Ta_Ti in TiNi2ZnAl4 [I4/mmm, No. 139] (sublattice concentration 1/4) was studied in DFT-LDA (remark: doubtful: it includes the strain energy of another functional's geometry), where its substitution energy equals 0.3 eV. Sb substituting for Bi in CsLiTlBi [R3m] (1 in 8) was studied in HSE (remark: doubtful: it includes the strain energy of another functional's geometry), where its substitution energy equals -0.2 eV. Within r²SCAN, Fe substituting for Ni in Rh2NiSn [Fm-3m] (1 in 8) (remark: doubtful: the cells may be in different spin or electronic states, so their differences needn't come from the stated change) is found to have a substitution energy of -0.7 eV. Ni_Zn (site 2 of 3) in Ba2Zn4AlSn3 [C222, No. 21] (sublattice concentration 1/12) was studied in r2SCAN+rVV10 (remark: doubtful: it includes the strain energy of another functional's geometry), where its substitution energy equals 0.5 eV. Within GGA-PBEsol, Zn_Rh in fcc Rh (sublattice concentration 1/27) is found to have a substitution energy of -0.3 eV. O_P (4-fold site) in LaCu4P3 [P4/mmm, No. 123] (sublattice concentration 1/12) was studied in WC (remark: doubtful: it includes the strain energy of another functional's geometry), where its substitution energy equals -0.6 eV. Within DFT-LDA, S substituting for Se (site 4 of 7) in NbW3Se7Te [P3m1] (1 in 21) (remark: doubtful: it includes the strain energy of another functional's geometry) is found to have a substitution energy of -0.8 eV. Within PET-OMat-S (machine-learned potential), Pt substituting for Rh in MnRhCoGe [F-43m] (1 in 8) is found to have a substitution energy of 0.4 eV.